Computed values

| Formula | Space group | Case | Functional | Remark | Result |
|---|---|---|---|---|---|
| wurtzite aluminum nitride | P6$_{3}$mc, hexagonal | (Ge$_\text{Al}$ + S$_\text{N}$) complex, charge +1, spin 1/2, about Cs symmetry, nucleus: N with 3 Al at 1.89 to 1.91 Å and 1 Ge at 1.91 Å, 1.91 Å from the atom with the most spin | DFT-HSE06 | this charge is never the stable one | isotropic ¹⁴N hfcc 41.1 MHz; dipolar hyperfine coupling T of ¹⁴N (A∥ = A$_{iso}$ + 2T) 4.48 MHz; ¹⁴N NQCC 1.74 MHz; EFG asymmetry parameter η 0.28; N↑ − N↓ in the atom's Voronoi cell 0.095 electrons; s-projected spin magnetization within the atom's PAW sphere 0.014 electrons |
| β-silicon nitride | - | (C$_\text{N}$ + Si$_\text{N}$) complex, charge +1, spin 1/2, on the N site with 3 Si at a mean 1.73 Å and the N site with 3 Si at a mean 1.73 Å, about C1 symmetry, nucleus: N with 3 Si at 1.70 to 1.76 Å, 2.81 Å from the atom with the most spin | DFT-HSE06 | this charge is never the stable one | isotropic ¹⁴N hfcc 13.2 MHz; dipolar hyperfine coupling T of ¹⁴N (A∥ = A$_{iso}$ + 2T) 5.76 MHz; ¹⁴N NQCC -1.71 MHz; EFG asymmetry parameter η 0.31; N↑ − N↓ in the atom's Voronoi cell 0.102 electrons; s-projected spin magnetization within the atom's PAW sphere 0.006 electrons |
| wurtzite GaN | P63mc | Cd on Ga's site next to S on N's site, charge +1, spin 1/2, about C1 symmetry, nucleus: N with 3 Ga at 1.90 to 1.92 Å and 1 Cd at 2.10 Å, 3.63 Å from the atom with the most spin | DFT-HSE06 | - | isotropic ¹⁴N hfcc 2.23 MHz; dipolar hyperfine coupling T of ¹⁴N (A∥ = A$_{iso}$ + 2T) 4.02 MHz; ¹⁴N NQCC -0.94 MHz; EFG asymmetry parameter η 0.81; N↑ − N↓ in the atom's Voronoi cell 0.075 electrons; s-projected spin magnetization within the atom's PAW sphere 0.002 electrons |
| hexagonal boron nitride | - | (N$_\text{B}$ + V$_\text{B}$) complex, at the measured lattice, charge -2, spin 1/2, about C1 symmetry, nucleus: N with 1 N at 1.29 Å and 1 B at 1.43 Å, 1.29 Å from the atom with the most spin | DD-PBE0 on HSE06 geometries | - | isotropic ¹⁴N hfcc 6.48 MHz; dipolar hyperfine coupling T of ¹⁴N (A∥ = A$_{iso}$ + 2T) 15.2 MHz; ¹⁴N NQCC -5.49 MHz; N↑ − N↓ in the atom's Voronoi cell 0.282 electrons |